First-principles data

InSc5N6 (Cm)
functional: DFT-r2SCAN
theoretical density: 4.280 g/cm^3
⟨d$_{NN}$⟩: 2.148 Å
a-axis lattice constant: 11.16 Å
length of lattice vector b: 3.729 Å
unit-cell parameter c: 7.902 Å
β (conventional cell): 90.28 degrees

TiCrNi$_{2}$C$_{2}$ (P$\bar{6}$2m, no. 189)
functional: DFT-PBE
volume: 9 Å³ per atom

SbAsF$_{6}$ (Pm, no. 6), +1.8% shear strain between [100] and [010]
functional: PBE+D3(BJ)
hole effective mass (harmonic mean over directions): 2.125 mₑ
strain energy E$_{s}$: -0.100 meV atom⁻¹
shear stress component: 0.148 GPa

SnSSe (Cm, no. 8)
functional: PBE+D3(BJ)
volume: 24 Å³ per atom

L12 Ni$_{3}$Mn, +1% biaxial strain in the (111) plane
functional: DFT-PBEsol
a-axis lattice constant: 3.522 Å
theoretical density: 8.783 g/cm^3
⟨d$_{NN}$⟩: 2.478 Å
shortest center-to-vertex distance in the Ni coordination polyhedron: 2.478 Å
d$_{max}$ from Ni to its first coordination shell: 2.503 Å
strain along the (111) plane normal: -0.517 %
lab value: unstrained Ni3Mn (cP4, Pm-3m): a = 3.58 Å

Cd$_{2}$HgSeTe$_{2}$ (P3m1, no. 156), +0.75% biaxial strain in the (0001) plane
functional: PBEsol0
theoretical bandgap energy: 0.9 eV

Mg4Ag3Au (Im-3m), -2.25% biaxial strain in the (001) plane, other dimensions held
functional: vdW-DF
electronic DOS in a window of about ±0.2 eV centered on the Fermi energy: 0.281 states/eV per atom

gamma-copper(I) bromide (F$\bar{4}$3m, no. 216)
functional: revTPSS
m$_{e}$*: 0.15 mₑ
lab value: electron mass 0.28 m_e (from emission band temperature shift, exciton-electron collision emission)

Sb$_{2}$Ge$_{3}$O$_{9}$, two-dimensional structure, +1.5% uniaxial strain in its plane, at right angles to a shortest lattice vector
functional: DFT (LDA)
CBM depth below vacuum: 2.6 eV

MnCuCoNi$_{5}$ (Pmmm, no. 47)
functional: DFT-r2SCAN
electronic DOS in a window of about ±0.2 eV centered on the Fermi energy: 0.672 states/eV per atom
spin polarization P close to the Fermi level: -54.34 %
largest on-site spin moment: 3.470 μB

Ba2TiSnO6 (Fm-3m), -1.2% biaxial strain in the (001) plane
functional: rigid-ion Morse (force field)
lowest q = 0 optical phonon frequency ν$_{opt}$ (minus sign if imaginary): 125.7 cm-1

SnCdSSe (Pm, no. 6)
functional: rev-vdW-DF2
Cd-site bond length averaged over the 3 nearest neighbours: 2.744 Å

HfSn$_{3}$O$_{8}$ (R$\bar{3}$m, no. 166)
functional: MACE-MPA-0 (machine-learned potential)
volume: 16 Å³ per atom

Si$_{2}$GeSb$_{4}$ (P2$_{1}$/m, no. 11)
functional: PET-OMAD-S (machine-learned potential)
volume: 31 Å³ per atom

InAlN$_{2}$ (P3m1, no. 156), -2% biaxial strain in the (10-10) plane
functional: DFT-PBEsol
strain energy E$_{s}$: 10.51 meV atom⁻¹
average in-plane stress (tensile positive): -6.436 GPa

In$_{3}$PAs$_{2}$ (P3m1, no. 156)
functional: DFT-PBEsol
remark: doubtful
G$_{VRH}$: 25.31 GPa
Hill Young's modulus E$_{H}$: 66.44 GPa
elastic stiffness constant C$_{11}$: 96.44 GPa
elastic stiffness constant C$_{12}$: 46.47 GPa
elastic stiffness constant C$_{13}$: 33.81 GPa
elastic stiffness constant C$_{33}$: 109.8 GPa